Relaxed structures from a DFT study of Hf on Al's site next to N on O's site in LaAlO3 (R-3c)

They can include metastable forms, forms that only their symmetry keeps from distorting, and reference structures, such as a clean host or a free molecule. Many lattices were held, and may come from another functional. Learned potentials proposed many of the starting structures, and made any amorphous part.

A supercell with the defect (15 Al, 1 Hf, 16 La, 1 N and 47 O atoms), relaxed in r2SCAN:
80
Lattice="0 -6.1994 8.7408 -5.3688 3.0997 8.7408 -5.3688 -3.0997 -8.7408" pbc="T T T"
La -5.407 -3.136 -5.399
Al -2.69 -1.551 -4.362
O -4.054 -2.41 -3.359
O -6.73 -2.441 -3.326
O -5.358 -4.734 -3.141
Al -5.365 -3.095 -2.183
O -5.379 -1.452 -1.233
La -5.352 -6.123 -1.11
La -8.001 -1.582 -1.115
La -2.734 -1.578 -1.072
O -6.688 -3.788 -1.006
O -4.019 -3.761 -1.029
Al -2.685 -4.648 0.005
Al -5.372 -0.001 0.008
Hf -0.026 -0.019 0.02
O -6.728 -5.607 1
O -4.04 -5.567 0.973
O -9.311 -1.034 1.007
N -1.448 -0.962 1.003
O -6.741 -0.855 0.995
La -5.375 -3.093 1.096
O -4.13 -0.921 1.082
O -7.969 -3.255 1.285
O -2.774 -3.277 1.297
O -5.293 -7.821 1.397
Al -5.36 -6.175 2.215
Al -8.025 -1.571 2.2
Al -2.724 -1.579 2.207
O -5.385 -4.513 3.094
O -8.114 0.122 3.103
O -2.694 0.115 3.148
La -8.049 -4.657 3.279
La -2.696 -4.646 3.298
La -5.364 -0.005 3.277
O -6.7 -6.845 3.406
O -3.994 -6.777 3.406
O -9.38 -2.241 3.367
O -6.683 -2.163 3.369
O -4.015 -2.221 3.419
O -1.344 -2.228 3.38
Al -5.375 -3.102 4.379
Al -0.005 -3.099 4.378
Al -2.692 1.549 4.381
O -6.736 -3.991 5.332
O -6.742 0.59 5.349
O -4.036 0.619 5.335
O -9.417 -3.983 5.4
O -4.071 -4.041 5.395
O -1.38 -3.949 5.36
La -5.367 -6.203 5.471
La -8.049 -1.539 5.452
La -2.695 -1.547 5.461
O -8.075 -6.317 5.633
O -2.627 -6.319 5.647
O -5.369 -1.692 5.663
Al -8.014 -4.619 6.539
Al -2.705 -4.623 6.545
Al -5.369 -0.017 6.533
O -5.342 1.665 7.3
O -7.984 -2.934 7.459
O -2.765 -2.945 7.465
O -6.638 -5.281 7.689
O -9.255 -5.197 7.744
O -1.337 -5.118 7.67
La -5.356 -3.1 7.665
O -3.976 -5.35 7.769
O -6.695 -0.613 7.779
O -4.011 -0.598 7.753
Al -2.689 -1.554 8.749
O -6.718 -2.438 9.775
O -4.046 -2.418 9.757
La -2.724 -4.658 9.872
La -7.997 -4.617 9.86
La -5.405 -0.036 9.877
O -5.36 -4.744 9.982
Al -5.365 -3.098 10.924
O -5.378 -1.466 11.896
O -6.693 -3.792 12.096
O -4.011 -3.756 12.081
La -5.375 -3.064 14.115

A supercell with the defect (15 Al, 1 Hf, 16 La, 1 N and 47 O atoms), relaxed in HSE06:
80
Lattice="0 -6.1994 8.7408 -5.3688 3.0997 8.7408 -5.3688 -3.0997 -8.7408" pbc="T T T"
La -5.411 -3.142 -5.394
Al -2.691 -1.551 -4.362
O -4.052 -2.427 -3.368
O -6.731 -2.462 -3.34
O -5.353 -4.75 -3.119
Al -5.365 -3.095 -2.184
O -5.383 -1.433 -1.26
La -5.348 -6.119 -1.107
La -7.999 -1.588 -1.115
La -2.74 -1.581 -1.07
O -6.688 -3.773 -0.995
O -4.024 -3.741 -1.011
Al -2.684 -4.648 0.004
Al -5.372 -0.001 0.008
Hf -0.027 -0.02 0.02
O -6.725 -5.633 0.983
O -4.036 -5.584 0.963
O -9.312 -1.061 0.981
N -1.442 -0.97 0.998
O -6.741 -0.873 0.982
La -5.377 -3.092 1.095
O -4.13 -0.944 1.064
O -7.96 -3.276 1.311
O -2.767 -3.294 1.318
O -5.28 -7.844 1.423
Al -5.358 -6.179 2.214
Al -8.028 -1.571 2.196
Al -2.721 -1.579 2.204
O -5.39 -4.497 3.07
O -8.121 0.139 3.077
O -2.702 0.133 3.127
La -8.048 -4.66 3.282
La -2.699 -4.646 3.302
La -5.362 -0.009 3.279
O -6.701 -6.83 3.417
O -3.995 -6.753 3.427
O -9.384 -2.224 3.374
O -4.016 -2.206 3.427
O -1.346 -2.209 3.399
O -6.685 -2.142 3.382
Al -5.376 -3.102 4.379
Al -0.005 -3.1 4.378
Al -2.693 1.549 4.383
O -6.736 -4.008 5.321
O -1.38 -3.969 5.35
O -6.74 0.569 5.329
O -4.035 0.603 5.328
O -4.071 -4.062 5.381
O -9.416 -4.004 5.383
La -8.048 -1.537 5.446
La -5.369 -6.2 5.469
La -2.697 -1.545 5.457
O -8.07 -6.335 5.658
O -2.62 -6.338 5.676
O -5.365 -1.707 5.686
Al -8.016 -4.618 6.541
Al -2.702 -4.624 6.549
Al -5.371 -0.012 6.534
O -5.352 1.688 7.278
O -7.989 -2.915 7.433
O -2.773 -2.926 7.439
O -6.636 -5.257 7.705
O -1.334 -5.093 7.693
La -5.354 -3.101 7.665
O -3.974 -5.333 7.783
O -9.258 -5.178 7.758
O -6.698 -0.593 7.786
O -4.013 -0.576 7.771
Al -2.689 -1.555 8.75
O -4.044 -2.437 9.745
O -6.713 -2.456 9.755
La -2.725 -4.658 9.872
La -7.993 -4.614 9.858
La -5.408 -0.037 9.873
O -5.356 -4.763 10.01
Al -5.365 -3.098 10.923
O -5.382 -1.451 11.873
O -6.696 -3.774 12.104
O -4.012 -3.734 12.097
La -5.377 -3.059 14.107

A supercell with the defect (15 Al, 1 Hf, 16 La, 1 N and 47 O atoms), relaxed in PBEsol:
80
Lattice="0 -6.1994 8.7408 -5.3688 3.0997 8.7408 -5.3688 -3.0997 -8.7408" pbc="T T T"
La -5.413 -3.145 -5.391
Al -2.69 -1.55 -4.361
O -6.716 -2.452 -3.352
O -4.033 -2.443 -3.359
O -5.356 -4.752 -3.117
Al -5.364 -3.095 -2.183
O -5.38 -1.43 -1.263
La -5.357 -6.122 -1.108
La -7.995 -1.593 -1.116
La -2.734 -1.578 -1.063
O -6.704 -3.759 -1.003
O -4.038 -3.748 -0.996
Al -2.684 -4.648 0.004
Al -5.373 0 0.009
Hf -0.022 -0.018 0.02
O -9.276 -1.048 0.947
O -6.709 -5.633 0.964
O -4.02 -5.616 0.962
N -1.408 -1.018 1.009
O -6.706 -0.901 1.006
O -4.094 -0.928 1.037
La -5.373 -3.087 1.09
O -7.962 -3.281 1.32
O -2.79 -3.304 1.332
O -5.292 -7.858 1.445
Al -5.359 -6.177 2.215
Al -8.026 -1.571 2.198
Al -2.721 -1.583 2.207
O -5.384 -4.486 3.055
O -8.12 0.146 3.068
O -2.684 0.139 3.112
La -8.045 -4.659 3.285
La -2.693 -4.65 3.303
La -5.365 -0.009 3.277
O -6.718 -6.8 3.416
O -4.011 -6.752 3.446
O -9.416 -2.197 3.35
O -6.714 -2.152 3.414
O -4.047 -2.171 3.417
O -1.38 -2.226 3.425
Al -5.376 -3.102 4.379
Al -0.004 -3.099 4.377
Al -2.693 1.55 4.383
O -4.041 -4.053 5.35
O -6.703 -4.046 5.333
O -6.721 0.57 5.311
O -4.017 0.573 5.33
O -9.381 -3.987 5.354
O -1.345 -3.993 5.375
La -8.052 -1.531 5.447
La -5.365 -6.2 5.471
La -2.7 -1.546 5.456
O -8.089 -6.34 5.672
O -2.618 -6.343 5.688
O -5.371 -1.718 5.702
Al -8.016 -4.615 6.54
Al -2.706 -4.623 6.548
Al -5.37 -0.014 6.535
O -5.338 1.7 7.261
O -7.967 -2.903 7.419
O -2.776 -2.918 7.429
O -6.677 -5.273 7.736
O -9.3 -5.124 7.746
O -1.372 -5.098 7.735
La -5.358 -3.106 7.67
O -4.011 -5.307 7.761
O -6.714 -0.563 7.787
O -4.031 -0.576 7.791
Al -2.69 -1.556 8.75
O -6.699 -2.449 9.741
O -4.026 -2.457 9.754
La -2.727 -4.656 9.87
La -7.998 -4.615 9.855
La -5.401 -0.033 9.874
O -5.361 -4.767 10.016
Al -5.365 -3.098 10.924
O -5.379 -1.449 11.871
O -6.714 -3.757 12.097
O -4.028 -3.744 12.111
La -5.373 -3.054 14.105

A supercell with the defect (15 Al, 1 Hf, 16 La, 1 N and 47 O atoms), relaxed in RPBE:
80
Lattice="0 -6.1994 8.7408 -5.3688 3.0997 8.7408 -5.3688 -3.0997 -8.7408" pbc="T T T"
La -5.413 -3.143 -5.394
Al -2.69 -1.55 -4.361
O -4.031 -2.438 -3.353
O -6.711 -2.44 -3.35
O -5.357 -4.747 -3.123
Al -5.364 -3.095 -2.183
O -5.379 -1.436 -1.254
La -5.361 -6.123 -1.109
La -7.994 -1.589 -1.119
La -2.73 -1.576 -1.062
O -6.707 -3.763 -1.009
O -4.039 -3.756 -1
Al -2.684 -4.648 0.005
Al -5.373 -0.001 0.009
Hf -0.023 -0.019 0.021
O -9.264 -1.035 0.949
O -6.707 -5.624 0.966
O -4.018 -5.61 0.97
N -1.402 -1.019 1.023
O -6.695 -0.899 1.02
O -4.082 -0.914 1.035
La -5.371 -3.087 1.09
O -7.964 -3.276 1.313
O -2.79 -3.298 1.324
O -5.293 -7.849 1.439
Al -5.36 -6.174 2.216
Al -8.024 -1.571 2.201
Al -2.72 -1.582 2.209
O -5.384 -4.488 3.061
O -8.121 0.142 3.074
O -2.681 0.135 3.119
La -8.045 -4.657 3.284
La -2.691 -4.65 3.299
O -9.423 -2.198 3.341
La -5.367 -0.007 3.276
O -6.722 -6.804 3.408
O -4.014 -6.76 3.445
O -6.722 -2.163 3.418
O -4.054 -2.171 3.408
O -1.386 -2.237 3.426
Al -5.375 -3.102 4.379
Al -0.003 -3.099 4.377
Al -2.692 1.551 4.383
O -6.694 -4.044 5.344
O -4.033 -4.044 5.346
O -6.719 0.577 5.313
O -4.014 0.58 5.337
O -9.373 -3.974 5.352
O -1.336 -3.991 5.387
La -5.362 -6.202 5.473
La -8.055 -1.531 5.451
La -2.7 -1.546 5.458
O -8.091 -6.335 5.663
O -2.617 -6.339 5.681
O -5.37 -1.715 5.696
Al -8.016 -4.616 6.538
Al -2.708 -4.622 6.546
Al -5.37 -0.018 6.534
O -5.343 1.69 7.267
O -7.967 -2.912 7.43
O -2.775 -2.923 7.436
O -6.688 -5.289 7.738
O -4.021 -5.308 7.748
O -9.308 -5.13 7.728
O -1.386 -5.11 7.736
La -5.36 -3.106 7.67
O -6.717 -0.571 7.779
O -4.034 -0.584 7.79
Al -2.691 -1.555 8.75
O -6.697 -2.441 9.745
O -4.023 -2.452 9.761
La -2.727 -4.658 9.872
La -8 -4.618 9.855
La -5.4 -0.033 9.874
O -5.362 -4.761 10.006
Al -5.365 -3.098 10.924
O -5.377 -1.453 11.877
O -6.716 -3.761 12.092
O -4.032 -3.754 12.109
La -5.37 -3.056 14.108
